DFT results

Task: estimate the r²SCAN result for a vacant O site with 2 N occupying 2 adjacent O sites, near the amorphous Al2O3/amorphous SiO2 interface (in the amorphous Al2O3, 1.2 Å away from interface 1) (remark: one site in one model; the glass itself may hold the carrier; includes a wider rearrangement of the stack; the same calculation in HSE06 missed its lab check).
Answer: trap energy ET − EV for the +1/0 transition, with respect to the a-Al2O3 valence band 0.88 eV